First-principles data

| Crystal | Space group | Functional | Enthalpy of mixing ΔH_mix from the Fm-3m end members NaBr and KBr [meV atom⁻¹] |
|---|---|---|---|
| KNa3Br4 | Pm-3m | DFT-PBE | 33.64 |